alpha-cobalt, F_i, in the most stable geometry along its diffusion pathway by RPBE → m_loc (solute) 0.1 μB, total magnetization change on defect formation 0.6 μB
Au (gold) (Fm-3m, #225), V_Au–Ti_Au, in the most stable geometry along its diffusion pathway by r²SCAN → m_loc (solute) 0.9 μB, total magnetization change on defect formation 1.6 μB
fcc rhodium metal, V_Rh–Cr_Rh, in the most stable geometry along its diffusion pathway by r²SCAN → m_loc (solute) 2.6 μB, total magnetization change on defect formation 0.5 μB
Ag (silver) (Fm-3m, #225), Cr_Ag by RPBE → m_loc (solute) 4.0 μB, total magnetization change on defect formation 4.3 μB
fcc nickel, Sc_Ni by GGA-PBEsol → m_loc (solute) -0.1 μB, total magnetization change on defect formation -3.3 μB